Computed values

Calculations on an In atom (with a share of the trapped electrons; neighbours O at 2.11, 2.15 and 2.20 Å; nearest metal Ga at 2.62 Å; 1.71 Å from the defect) at an O vacancy (charge 0; the missing O was bonded to 2 In and 1 Ga; nearest metals Ga at 1.5 Å, In at 1.7 Å, In at 2.7 Å, Ga at 3.1 Å and Ga at 3.2 Å) in a-InGaO (In:Ga = 1:1) with LAK ΔSCF on r2SCAN geometries (remark: not checked against measurements; a learned potential made the glass) yield a core-level In 3d binding-energy shift (relative to its element's mean in the defect-free film) of -0.01 eV.
Calculations on the reaction O-H* + O-Hf(NEtMe)3* → (O)2Hf(NEtMe)2* + HNEtMe (later ligand exchange; following O-H* + Hf(NEtMe)4 → O-Hf(NEtMe)3* + HNEtMe; the grafted Hf is bonded to two O of the surface) on hydroxylated m-ZrO2(-111) with 4.5 bridging OH groups per nm² (1.33 nm² cell) with HSE06-D3(BJ)//r2SCAN+rVV10 (remark: not checked against measurements) yield a reaction energy (to the separated products, at the best site found) of 0.95 eV and a reaction energy (to the adsorbed products, before desorption) of 0.94 eV.